DFT results

compound	symmetry	method	remark	theoretical E<sub>g</sub> (direct) [eV]
Pb<sub>2</sub>CuGe<sub>2</sub>O<sub>7</sub>	C2/c, no. 15	r2SCAN	-	2.08
TbAgO<sub>2</sub>	R-3m, no. 166	r2SCAN	4f levels left out	3.49